DFT results

Calculations on Sc6CoRu3Ni2 [I4mm] with PBEsol yield a volume of 15 Å³ per atom.
Calculations on AgCsAsCl6 [#5] with HSE03 (remark: doubtful: the average over energy may be far from the value at the Fermi level itself, and can even change the other way) yield a density of states within about 0.2 eV of the Fermi level of 0.516 states/eV per atom.
Calculations on Ga5N2P2As [R3m] with PBEsol yield a volume of 17 Å³ per atom.
Calculations on RuZrCl6 [#157] with rVV10 yield an elastic constant C33 of 78.61 GPa, an elastic constant C44 of 4.49 GPa and a Poisson's ratio (Hill average) of 0.290.